r2SCAN and r2SCAN+rVV10 gives Pt3P2S8 in P-3m1 a maximum polar-mode LO frequency ωLO of 758 cm-1. r2SCAN meta-GGA predicts that struvite-type TlMgAsO₄·6H₂O (remark: signs depend on the cell's orientation) has a second-order non-linear optical coefficient d33 of -2.04 pm/V, a second-order non-linear optical coefficient d32 of 1.40 pm/V and a second-order non-linear optical coefficient d31 of 0.15 pm/V. r2SCAN meta-GGA gives monoclinic In₂Ag₂GeO₆ in C2/m an average phonon frequency of the Ag atoms of 105 cm-1, an average phonon frequency of the In atoms of 174 cm-1, an average phonon frequency of the Ge atoms of 266 cm-1 and an average phonon frequency of the O atoms of 457 cm-1. HSE06 hybrid DFT gives Zn2OSe in I-42d an optical permittivity ε_opt of 5.52, an index of refraction of 2.35, a birefringence of 0.035, a normal-incidence reflectance below the band gap of 0.162 and an electronic part of the polarisability (αel) of 9.42 Å³ per formula unit. HSE06 + SOC predicts that holes in Ru3Al2Si3 in P-1 has a S (300 K, doping 1e+18 cm⁻³) of 353 μV/K, a S (300 K, doping 1e+19 cm⁻³) of 183 μV/K, a S (300 K, doping 1e+20 cm⁻³) of 90 μV/K and a S (300 K, doping 1e+21 cm⁻³) of 26 μV/K. r2SCAN meta-GGA gives tetragonal germanium oxide a root-mean-square displacement of Ge along one axis at 298 K of 0.049 angstrom and a root-mean-square displacement of O along one axis at 298 K of 0.061 angstrom. r2SCAN meta-GGA predicts that tetragonal strontium manganese phosphide (SrMn₂P₂) in I4/mmm has a root-mean-square displacement of Sr along one axis at 298 K of 0.114 angstrom, a root-mean-square displacement of Mn along one axis at 298 K of 0.092 angstrom and a root-mean-square displacement of P along one axis at 298 K of 0.093 angstrom. r2SCAN+rVV10 and r2SCAN predicts that BiGaTe in Cm has a piezoelectric stress coefficient e33 maximized over crystal orientation of 0.35 C m⁻², a maximum d33 over all directions of 13.3 pC/N, a largest piezoelectric shear constant d of 16.9 pC/N, an absolute value of the hydrostatic piezoelectric charge coefficient of 10.2 pC/N, an effective g33 along the optimum direction of 147 mV m/N and a maximum piezoelectric coupling k² for the thickness mode of 4.7 %.